First-principles data

According to PBEsol on r2SCAN+rVV10 geometries, anatase TiO2 with 1 Sn for Ti in 8 formula units ((001) film at +2% biaxial strain, space group P2, the ideal anatase cell's axes a ≤ b) (remark: not checked against measurements) has a mean Born effective charge Z*_aa of Ti of 6.26 e, an average Born effective charge of Ti along the b axis of 6.26 e, a mean Born effective charge Z*_cc of Ti of 5.68 e, a mean Born effective charge Z*_aa of Sn of 4.80 e, an average Born effective charge of Sn along the b axis of 4.80 e and a mean Born effective charge Z*_cc of Sn of 4.74 e.
At the PBEsol on r2SCAN+rVV10 geometries level, Sn-doped rutile TiO2 (2 Sn replacing Ti in 8 formula units) (one quasi-random supercell, fully relaxed lattice, P1 symmetry, parent rutile axes a ≤ b) (remark: not checked against measurements) shows a mean Born effective charge Z*_aa of Ti of 5.97 e, an average Born effective charge of Ti along the b axis of 5.96 e, a mean Born effective charge Z*_cc of Ti of 7.11 e, a mean Born effective charge Z*_aa of Sn of 4.52 e, an average Born effective charge of Sn along the b axis of 4.52 e and a mean Born effective charge Z*_cc of Sn of 5.29 e.
At the PBEsol on r2SCAN+rVV10 geometries level, rutile TiO2 with 2 La for Ti and 1 O vacancy in 8 formula units (lowest arrangement found, stress-free, space group P1, the ideal rutile cell's axes a ≤ b) (remark: not checked against measurements; the rutile cell is probably only metastable; the rutile cell is partly reconstructed) shows a mean Born effective charge Z*_aa of Ti of 4.70 e, an average Born effective charge of Ti along the b axis of 4.81 e, a mean Born effective charge Z*_cc of Ti of 5.53 e, a mean Born effective charge Z*_aa of La of 4.20 e, an average Born effective charge of La along the b axis of 4.40 e and a mean Born effective charge Z*_cc of La of 4.65 e.
At the PBEsol on r2SCAN+rVV10 geometries level, rutile TiO2 with 2 Ti replaced by Bi and 1 oxygen vacancy in a supercell of 8 formula units (lowest-energy configuration in the search, zero-stress geometry, symmetry Cm, a ≤ b along the parent rutile axes) (remark: not checked against measurements) shows a mean Born effective charge Z*_aa of Ti of 5.06 e, an average Born effective charge of Ti along the b axis of 5.06 e, a mean Born effective charge Z*_cc of Ti of 6.37 e, a mean Born effective charge Z*_aa of Bi of 4.83 e, an average Born effective charge of Bi along the b axis of 4.83 e and a mean Born effective charge Z*_cc of Bi of 5.05 e.
According to PBEsol on r2SCAN+rVV10 geometries, a periodic (100) heterostructure of rutile-structured TiO2 and SnO2 (2 and 1 cation planes in turn, stress-free, space group Pnn2, the ideal rutile cell's axes) (remark: not checked against measurements; the rutile cell can't hold a distortion that may lower it) has a mean Born effective charge Z*_aa of Ti of 5.25 e, an average Born effective charge of Ti along the b axis of 5.69 e, a mean Born effective charge Z*_cc of Ti of 7.36 e, a mean Born effective charge Z*_aa of Sn of 5.52 e, an average Born effective charge of Sn along the b axis of 4.98 e and a mean Born effective charge Z*_cc of Sn of 4.35 e.
At the PBEsol on r2SCAN+rVV10 geometries level, the rutile phase of TiO2 ((001) film coherently strained to RhO2, space group P42/mnm, ideal rutile axes with a ≤ b) (remark: not checked against measurements) shows a mean Born effective charge Z*_aa of Ti of 6.55 e, an average Born effective charge of Ti along the b axis of 6.55 e, a mean Born effective charge Z*_cc of Ti of 7.51 e, a mean Born effective charge Z*_aa of O of -3.27 e, an average Born effective charge of O along the b axis of -3.27 e and a mean Born effective charge Z*_cc of O of -3.75 e.
At the PBEsol on r2SCAN+rVV10 geometries level, Ge-doped rutile TiO2 (6 Ge replacing Ti in 8 formula units) (single quasirandom supercell relaxed to zero stress, Imm2, referred to the ideal rutile cell with a ≤ b) (remark: not checked against measurements) shows a mean Born effective charge Z*_aa of Ti of 5.81 e, an average Born effective charge of Ti along the b axis of 5.81 e, a mean Born effective charge Z*_cc of Ti of 6.32 e, a mean Born effective charge Z*_aa of Ge of 4.27 e, an average Born effective charge of Ge along the b axis of 4.27 e and a mean Born effective charge Z*_cc of Ge of 4.74 e.
At the PBEsol on r2SCAN+rVV10 geometries level, the anatase modification of TiO2 (epitaxial (112) film at +3% misfit strain, C2/c symmetry, axes referred to the undistorted anatase cell, a ≤ b) (remark: not checked against measurements) shows a mean Born effective charge Z*_aa of Ti of 6.50 e, an average Born effective charge of Ti along the b axis of 6.50 e, a mean Born effective charge Z*_cc of Ti of 5.76 e, a mean Born effective charge Z*_aa of O of -3.25 e, an average Born effective charge of O along the b axis of -3.25 e and a mean Born effective charge Z*_cc of O of -2.88 e.
According to PBEsol on r2SCAN+rVV10 geometries, perovskite (SrTiO3)_4 containing 1 Sr-site La and 1 Ti-site Al (lowest arrangement found, (110) film at -2% biaxial strain, space group Pm, pseudocubic axes a ≤ b) (remark: not checked against measurements; for one orientation of the dopants; its symmetry isn't settled) has a mean Born effective charge Z*_aa of Ti of 6.47 e, an average Born effective charge of Ti along the b axis of 6.47 e, a mean Born effective charge Z*_cc of Ti of 6.52 e, a mean Born effective charge Z*_aa of Al of 3.87 e, an average Born effective charge of Al along the b axis of 3.87 e and a mean Born effective charge Z*_cc of Al of 3.92 e.
At the PBEsol on r2SCAN+rVV10 geometries level, rutile TiO2 with 2 Y for Ti and 1 O vacancy in 8 formula units (lowest arrangement found, (101) film clamped to the lattice of IrO2, space group P1, the ideal rutile cell's axes) (remark: not checked against measurements; the rutile cell is partly reconstructed) shows a mean Born effective charge Z*_aa of Ti of 5.24 e, an average Born effective charge of Ti along the b axis of 5.17 e, a mean Born effective charge Z*_cc of Ti of 5.86 e, a mean Born effective charge Z*_aa of Y of 4.06 e, an average Born effective charge of Y along the b axis of 4.09 e and a mean Born effective charge Z*_cc of Y of 4.12 e.
According to PBEsol on r2SCAN+rVV10 geometries, perovskite SrTiO3 with 3 Ba for Sr in 4 formula units (lowest arrangement found, (111) film at 0% biaxial strain, space group Pm, pseudocubic axes a ≤ b ≤ c) (remark: not checked against measurements; for one orientation of the dopants) has a mean Born effective charge Z*_aa of Ti of 6.55 e, an average Born effective charge of Ti along the b axis of 6.35 e, a mean Born effective charge Z*_cc of Ti of 6.35 e, a mean Born effective charge Z*_aa of O of -3.09 e, an average Born effective charge of O along the b axis of -3.03 e and a mean Born effective charge Z*_cc of O of -3.03 e.
According to PBEsol on r2SCAN+rVV10 geometries, Ge-doped rutile TiO2 (1 Ge replacing Ti in 8 formula units) ((110) epilayer with -2% strain along both in-plane directions, space group C2/m, axes as in undistorted rutile, ordered a ≤ b) (remark: not checked against measurements; for one orientation of the dopants) has a mean Born effective charge Z*_aa of Ti of 5.81 e, an average Born effective charge of Ti along the b axis of 5.81 e, a mean Born effective charge Z*_cc of Ti of 7.15 e, a mean Born effective charge Z*_aa of Ge of 4.82 e, an average Born effective charge of Ge along the b axis of 4.82 e and a mean Born effective charge Z*_cc of Ge of 5.33 e.